DFT results

With DFT-HSE06, we obtain for Co3NiAl6 (Amm2) a density of states within about 0.2 eV of the Fermi energy of 0.111 states/eV per atom, a degree of spin polarisation around E<sub>F</sub> of 54.47 % and a largest single-site spin moment (m<sub>max</sub>) of 1.407 Bohr magnetons.
Calculations on Rh7Cd (Fm-3m) (on the lattice of Rh7In) with r2SCAN+SOC yield a density of states within about 0.2 eV of the Fermi energy of 1.143 states/eV per atom.
With optPBE-vdW, we obtain for In<sub>3</sub>Au<sub>2</sub>Co<sub>2</sub>Sb<sub>3</sub> (P3m1) a density of states within about 0.2 eV of the Fermi energy of 0.636 states/eV per atom.
With DFT (LDA), we obtain for PdGe<sub>4</sub> (Ccce) (remark: doubtful) a density of states within about 0.2 eV of the Fermi energy of 0.324 states/eV per atom.
With HISS, we obtain for BaEuIrZn6 (P3m1) (on the lattice of BaCaIrZn6) a density of states within about 0.2 eV of the Fermi energy of 0.394 states/eV per atom, a degree of spin polarisation around E<sub>F</sub> of 4.57 % and a largest single-site spin moment (m<sub>max</sub>) of 7.001 Bohr magnetons.
With GAM, we obtain for Cu5Li4 (I4/mmm) (remark: doubtful) a density of states within about 0.2 eV of the Fermi energy of 0.358 states/eV per atom.
Calculations on Sb<sub>5</sub>Se<sub>4</sub> (I4/m) with DFT-PBEsol yield a density of states within about 0.2 eV of the Fermi energy of 0.365 states/eV per atom.
With DFT-PBEsol, we obtain for Cr<sub>4</sub>FeAl<sub>5</sub> (P4/mmm) (with the lattice vectors of Ti<sub>4</sub>FeAl<sub>5</sub>) a density of states within about 0.2 eV of the Fermi energy of 1.221 states/eV per atom, a degree of spin polarisation around E<sub>F</sub> of 2.05 % and a largest single-site spin moment (m<sub>max</sub>) of 2.660 Bohr magnetons.